Within r²SCAN+SOC, CsPaSb₂ (space group R-3m) is found to have a VB spin splitting of 0.00 meV, a k-linear spin-splitting coefficient of the valence band of 0.00 eV Å, a spin splitting Δ_CB of 0.00 meV and a coefficient α of the linear-in-k spin splitting in the conduction band of 0.00 eV Å. Within DFT (r2SCAN), SrPt₃Ga₆ (space group P2₁/m) is found to have an electron occupation of the 5d subshell per platinum atom of 9.0, a normalized first moment of the occupied Pt 5d projected density of states about E_F of -3.85 eV, an electron occupation of the 4s subshell per gallium atom of 1.2, a normalized first moment of the occupied Ga 4s projected density of states about E_F of -6.46 eV, an electron occupation of the 4p subshell per gallium atom of 2.1 and a normalized first moment of the occupied Ga 4p projected density of states about E_F of -3.60 eV. Within DFT (r2SCAN), MgZrF6 (space group Fm-3m) is found to have a first-order pressure coefficient of the electronic gap of 41.8 meV/GPa, a calculated band gap volume deformation potential of -3.40 eV, a calculated rate of change of the minimum vertical gap with the natural logarithm of volume of -3.40 eV and a bulk modulus (K) of 81.4 GPa. Within DFT (r2SCAN), LiAuS (space group Fddd) is found to have a G-modulus of 12.8 GPa, a Young's modulus (Y) of 35.0 GPa, a Poisson coefficient of 0.36, a density ρ of 6.85 g/cm3, a bulk modulus (K) of 42.9 GPa and a Ranganathan–Ostoja-Starzewski anisotropy index of 0.39. Ba4ZrAs4 (space group P42/nmc) was studied in r²SCAN+rVV10, where its centre of gravity of the occupied As 4p states with respect to the top of the valence band equals -1.27 eV. Cs4Y3USe8 (space group R-3m) was studied in r²SCAN+rVV10, where its Y–Se nearest-neighbor distance equals 2.89 angstrom, its U–Se nearest-neighbor distance equals 2.95 angstrom and its Cs–Se nearest-neighbor distance equals 3.54 angstrom. Within r²SCAN+rVV10, HgCd₂S₃ (space group Cc) is found to have a second-order elastic constant C46 of -7.2 GPa. Within DFT (r2SCAN), LaCo2Si (space group Cmcm) is found to have an electron occupation of the 3p subshell per silicon atom of 3.0 and a normalized first moment of the occupied Si 3p projected density of states about E_F of -3.33 eV.